First-principles data

LDA gives Ga2InSe2 [R3m, #160] a density of states within about 0.2 eV of the Fermi energy of 0.304 states/eV per atom. r2SCAN gives In4N2PAs [Pm] (+4.5% shear strain between [010] and [001]) a density of states within about 0.2 eV of the Fermi energy of 0.121 states/eV per atom, a strain energy per atom of 4.281 meV atom⁻¹ and a shearing stress of 1.414 GPa. LDA gives AlCu2Mo3 [P4/mmm, #123] a density of states within about 0.2 eV of the Fermi energy of 0.561 states/eV per atom. LDA predicts that PdRuSi2Zr [I-4m2, #119] has a density of states within about 0.2 eV of the Fermi energy of 0.409 states/eV per atom. r²SCAN+SOC predicts that Al2C2Hf3Ta [P3m1, #156] has a density of states within about 0.2 eV of the Fermi energy of 0.312 states/eV per atom. HSE06 predicts that N2TeZr2 [P63/mmc, #194] (at 15 GPa) has a density of states within about 0.2 eV of the Fermi energy of 0.035 states/eV per atom. PBEsol predicts that Pd3Au [I4/mmm] (remark: doubtful) has a density of states within about 0.2 eV of the Fermi energy of 1.596 states/eV per atom and a Fermi velocity averaged over the Fermi surface of 2.435 10⁵ m/s. HSEsol predicts that CuTl5Y [P4/mmm, #123] has a density of states within about 0.2 eV of the Fermi energy of 0.398 states/eV per atom. HSEsol predicts that SiTa3 [Pm-3m, #221] has a density of states within about 0.2 eV of the Fermi energy of 0.655 states/eV per atom and a Fermi velocity averaged over the Fermi surface of 4.117 10⁵ m/s. LDA gives IrNb2Ta [P42/mmc, #131] a density of states within about 0.2 eV of the Fermi energy of 0.617 states/eV per atom. TM gives GePRu2Sc [I4mm, #107] a density of states within about 0.2 eV of the Fermi energy of 0.353 states/eV per atom. PBEsol gives B4GaN4Sb [Imm2, #44] a density of states within about 0.2 eV of the Fermi energy of 0.133 states/eV per atom. rSCAN gives GaNi3Si2 [P6/mmm, #191] a density of states within about 0.2 eV of the Fermi energy of 0.332 states/eV per atom. AM05+SOC gives Co2In3 [P-3m1, #164] a density of states within about 0.2 eV of the Fermi energy of 0.998 states/eV per atom, a maximum site-projected spin moment of 0.417 μB and a magnitude of the largest atomic orbital magnetic moment of 0.049 μB. HSE06 gives Cd3Zr [P4/mmm] a density of states within about 0.2 eV of the Fermi energy of 0.424 states/eV per atom and a Fermi velocity averaged over the Fermi surface of 7.169 10⁵ m/s. PBEsol predicts that AuPtW [I4mm, #107] has a density of states within about 0.2 eV of the Fermi energy of 0.518 states/eV per atom, a Fermi velocity averaged over the Fermi surface of 5.745 10⁵ m/s, a Voigt–Reuss–Hill shear modulus of 94.79 GPa, a VRH-averaged elastic modulus E of 252.5 GPa, an elastic stiffness constant C11 of 434.2 GPa and an elastic stiffness constant C12 of 132.7 GPa. rev-vdW-DF2 predicts that Sb2Sn3 [P-3m1, #164] has a density of states within about 0.2 eV of the Fermi energy of 0.491 states/eV per atom. rVV10 gives SSeTe4Zr3 [P3m1, #156] (-2% biaxial strain in the (0001) plane) a density of states within about 0.2 eV of the Fermi energy of 0.306 states/eV per atom, a strain energy per atom of 6.797 meV atom⁻¹ and an average of the two in-plane principal stresses (tension taken as positive) of -1.966 GPa. LDA gives Ag5Sr [P6/mmm, #191] a density of states within about 0.2 eV of the Fermi energy of 0.386 states/eV per atom. HSE06 predicts that Ge3LaPt [I4mm, #107] (+3% uniaxial strain along [001]) has a density of states within about 0.2 eV of the Fermi energy of 0.185 states/eV per atom, a strain energy per atom of 6.494 meV atom⁻¹ and a uniaxial stress σ (positive in tension) of 3.460 GPa. SCAN predicts that MgY3O [Pm-3m] has a density of states within about 0.2 eV of the Fermi energy of 0.494 states/eV per atom. PBEsol predicts that AsBi3Nb3Ta [Pmm2, #25] (+2.4% uniaxial strain along [010], other dimensions held) has a density of states within about 0.2 eV of the Fermi energy of 0.303 states/eV per atom, a strain energy per atom of 7.137 meV atom⁻¹ and a uniaxial stress σ (positive in tension) of 4.321 GPa. GAM predicts that NiCuSb2 [P-3m1] has a density of states within about 0.2 eV of the Fermi energy of 0.363 states/eV per atom and a Fermi velocity averaged over the Fermi surface of 7.430 10⁵ m/s. PBEsol gives CuHf3Ru2 [P4/mmm, #123] a density of states within about 0.2 eV of the Fermi energy of 0.517 states/eV per atom. HSE06 predicts that AlPd6Ta [P4/mmm, #123] has a density of states within about 0.2 eV of the Fermi energy of 0.114 states/eV per atom. revTPSS gives Ti2NbC [C2/m] a density of states within about 0.2 eV of the Fermi energy of 0.865 states/eV per atom and a Fermi velocity averaged over the Fermi surface of 2.988 10⁵ m/s. PBEsol gives HfInZn [I4mm, #107] a density of states within about 0.2 eV of the Fermi energy of 0.513 states/eV per atom, a Fermi velocity averaged over the Fermi surface of 5.321 10⁵ m/s, a direction-averaged ωp of 4.976 eV, an in-plane Drude plasma frequency of 5.601 eV, a free-carrier plasma energy in the c direction of 3.397 eV and a ⟨ρλ⟩ (orientational average) of 12.44 10⁻¹⁶ Ω m². rVV10 gives Mo4AlC2As [P-6m2] a density of states within about 0.2 eV of the Fermi energy of 0.662 states/eV per atom. HSEsol predicts that Ag4Au3 [Immm, #71] (+1.2% uniaxial strain along [010]) has a density of states within about 0.2 eV of the Fermi energy of 0.203 states/eV per atom, a strain energy per atom of 0.490 meV atom⁻¹ and a uniaxial stress σ (positive in tension) of 0.725 GPa. optB88-vdW predicts that BaCu [Cmcm] has a density of states within about 0.2 eV of the Fermi energy of 0.749 states/eV per atom and a Fermi velocity averaged over the Fermi surface of 4.132 10⁵ m/s. r2SCAN predicts that InOScY2 [P4/mmm, #123] has a density of states within about 0.2 eV of the Fermi energy of 0.692 states/eV per atom, a direction-averaged ωp of 3.598 eV, an in-plane Drude plasma frequency of 3.658 eV, a free-carrier plasma energy in the c direction of 3.474 eV, a ⟨ρλ⟩ (orientational average) of 14.26 10⁻¹⁶ Ω m² and a (ρλ)_ab of 14.19 10⁻¹⁶ Ω m². PBEsol+SOC gives Al3Co2Nb3 [P-62m, #189] (on the lattice of Nb3Co2In3) a density of states within about 0.2 eV of the Fermi energy of 0.634 states/eV per atom, a maximum site-projected spin moment of 0.810 μB and a magnitude of the largest atomic orbital magnetic moment of 0.044 μB.